Computed values

Hf4Ni3Au [Pm, #6] was studied in PBEsol, where its average volume per atom equals 16.7 Å3/atom. Within PBEsol, CaCu3InS4 [Ama2, #40] is found to have a strong-absorption onset (α = 10 μm⁻¹) of 1.816 eV, a R at 589 nm of 32.40 %, a RI at 589 nm of 3.511, an absorption index k at 589 nm of 0.652, a RI at 193 nm of 2.002 and an absorption index k at 193 nm of 1.804. Rb2CuMnCl6 [P-3m1, #164] was studied in TM (remark: doubtful: it includes the strain energy of another functional's geometry), where its formation enthalpy equals -1.43 eV per atom. Within PBEsol, Sr2ZrTiO6 [P4/mmm, #123] is found to have a formation enthalpy of -3.29 eV per atom. Zr5Ru4In [P4/mmm, #123] (-2.4% uniaxial deformation along [100]) was studied in PBEsol, where its uniaxial stress σ (positive in tension) equals -6.083 GPa. Within LAK, CaIn2Sb [P4/mmm, #123] is found to have an average volume per atom of 28.8 Å3/atom. Within HSE06, Bi2AlS4I [C2/m, #12] (-2% (001) biaxial strain) is found to have a calculated direct band gap of 1.975 eV and a median of the optical transition energies of 4.784 eV. Within LDA, InAl5P2As4 [P3m1, #156] (external pressure of 2 GPa) is found to have an electron effective mass m* of 0.33 m_e. NbWB2 [Amm2, #38] was studied in PET-OMat-S (machine-learned potential), where its formation enthalpy equals -0.57 eV per atom. Within WC, Mg3Lu4Ga [P4/mmm, #123] is found to have a DOS near EF (about ±0.2 eV) of 0.842 states/eV per atom. cinnabar (HgS) [P3221] (+1.5% biaxial strain in the (11-20) plane, other dimensions held) was studied in rev-vdW-DF2 (remark: doubtful: two programs disagree under rev-vdW-DF2), where its calculated direct band gap equals 1.423 eV. In experiments on unstrained HgS (hexagonal, P3121), the band gap is 2.0 eV (300 K). Within r²SCAN, Ba5Ga6 [P-6m2] is found to have a mass density of 5.424 g/cm3, a ⟨dNN⟩ of 3.114 Å, a lattice constant a of 5.955 Å, a length of lattice vector c of 11.02 Å and an average Ga-site bond length (first coordination sphere) of 3.140 Å. Ta4AlPb [I422, #97] was studied in r2SCAN+SOC, where its DOS near EF (about ±0.2 eV) equals 0.678 states/eV per atom. Within rev-vdW-DF2, HfZrCu2Ga2 [P-3m1] is found to have a calculated bandgap energy of 0.00 eV. Pt2SiGe2 [R3m] was studied in LDA, where its DOS near EF (about ±0.2 eV) equals 0.412 states/eV per atom. Within PBEsol, chalcopyrite silver gallium selenide [I-42d, #122] (strained +1.12% in shear between [001] and [110]) is found to have a median of the optical transition energies of 3.760 eV, an E_strained − E_unstrained of 0.222 meV atom⁻¹ and a τ_shear of 0.261 GPa.